Computed values

DFT (r2SCAN) gives LiPr2Ni2 in #71 a bulk modulus of 51 GPa.